O vacancy near the interface of a-Al<sub>2</sub>O<sub>3</sub> on In<sub>2</sub>O<sub>3</sub>(001) in the bixbyite (Ia-3) structure, 0.0 Å into the amorphous Al2O3 from interface 2 | DFT-HSE06 (remark: one site in one model; a metastable level; the defect moves or rebonds away from this site; a nearby site is lower; a lower state of another sort isn't counted; this method missed its lab check) | (+1/0) charge-transition level measured from the valence-band top of bixbyite In<sub>2</sub>O<sub>3</sub>: 2.30 eV